First-principles data

| Formula | Space group | System | Theory | Remark | Result |
|---|---|---|---|---|---|
| zinc-blende silicon carbide | - | Fe at the Si position, M_tot = 2 μ_B at q = +2, M_tot = 1 μ_B at q = +1 | r2SCAN | the spin is unsure; one charge would lose its carrier to a band; this method missed its lab check | (+/2+) defect level above the top of the valence band -0.02 eV; (+/2+) defect level below the bottom of the conduction band 1.74 eV |
| F on Se's site in free-standing monolayer WSe2 (2H) under 2% biaxial compression | - | - | r2SCAN+rVV10 | such values missed their lab check | (0/+) defect level above the top of the valence band 0.88 eV; (0/+) defect level below the bottom of the conduction band 0.89 eV; CTL (+1/0) w.r.t. vacuum -4.38 eV; (-/0) defect level above the top of the valence band 1.59 eV; (-/0) defect level below the bottom of the conduction band 0.17 eV; CTL (0/-1) w.r.t. vacuum -3.67 eV |
| orthorhombic perovskite lead zirconate | Pbam | K at the Pb position, Wyckoff letter h, multiplicity 4, 8-fold coordinated by O, mean bond length 2.73 Å | r2SCAN with HSE06 band edges | the host's gap is unsure; the carriers probably lie mostly on the host's atoms; this method missed its lab check | (-/+) defect level above the top of the valence band 0.44 eV; (-/+) defect level below the bottom of the conduction band 3.42 eV |
| Mg3CdTe4 | P-43m | Ge on Mg's site, an ordered alloy | r2SCAN+rVV10 with HSE06 band edges | spin-orbit coupling matters here, and is left out; the host's gap may be too narrow | (+/2+) defect level above the top of the valence band 0.68 eV; (+/2+) defect level below the bottom of the conduction band 2.07 eV; (0/+) defect level above the top of the valence band 1.14 eV; (0/+) defect level below the bottom of the conduction band 1.62 eV |
| Al4Sb3As | P-43m | Si interstitial defect, ordered alloy | HSE06 | a lower state may be missing; spin-orbit coupling matters here, and is left out; a charge may not be stable; this method missed its lab check | (2-/0) defect level above the top of the valence band 1.39 eV; (2-/0) defect level below the bottom of the conduction band 0.04 eV |
| YAl3N4 | Cm | Ba at the Al position, atomically ordered alloy, substitution at the 2a Wyckoff site, 4 neighbouring N atoms, average site–N distance 1.96 Å | DD-RSH-CAM | the carriers may be the host's own; a charge may not be stable; this method missed its lab check | (0/+) defect level above the top of the valence band 0.91 eV; (0/+) defect level below the bottom of the conduction band 3.35 eV |
| anatase (titanium dioxide) | - | Sc at the Ti position, M_tot = 0 μ_B at q = +1, M_tot = 1 μ_B at q = 0 | r2SCAN | the same atoms are lower as another defect; the spin is unsure; may be a broken-symmetry spin state; the host itself traps this carrier about as well; this method missed its lab check | (0/+) defect level above the top of the valence band 0.02 eV; (0/+) defect level below the bottom of the conduction band 2.51 eV |
| hafnium silicate | I4_1/amd | La at the Hf position, M_tot = 1 μ_B at q = 0, M_tot = 0 μ_B at q = -1 | DD-r2SCAN | - | (-/0) defect level above the top of the valence band 1.21 eV; (-/0) defect level below the bottom of the conduction band 7.38 eV |
| zinc-blende ZnS | F-43m | Rh at the Zn position | HSE06 | less sure for a partly filled d or f shell; the host's gap may be too narrow | (0/+) defect level above the top of the valence band 0.48 eV; (0/+) defect level below the bottom of the conduction band 2.90 eV; (-/0) defect level above the top of the valence band 2.34 eV; (-/0) defect level below the bottom of the conduction band 1.04 eV |
| tausonite (strontium titanate) | - | Ir at the Ti position | HSE06 | not converged with the cell's size; spin-orbit coupling matters here, and is left out; less sure for a partly filled d or f shell; the host's gap is unsure | (2+/3+) defect level above the top of the valence band 0.34 eV; (2+/3+) defect level below the bottom of the conduction band 2.99 eV |
| HZO | P2_1 | Fe interstitial defect, ordered alloy | r2SCAN with HSE06 band edges | a lower state may be missing; less sure for a partly filled d or f shell; an unsure finite-size correction; the carriers may be the host's own; a charge may not be stable; the host's gap may be too narrow | (4+/5+) defect level above the top of the valence band 0.54 eV; (4+/5+) defect level below the bottom of the conduction band 5.17 eV |
| ferroelectric orthorhombic hafnium oxide | - | N at the O position neighboring N at the O position, charge-state-specific ground-state geometry | r2SCAN | the spin is unsure; its two charges lie on unlike sites or axes; not checked against measurements | (2+/3+) defect level above the top of the valence band 1.22 eV; dε(+3/+2)/dP, referenced to the VBM -26 meV/GPa; pressure coefficient of EC − ε(+3/+2) 37 meV/GPa |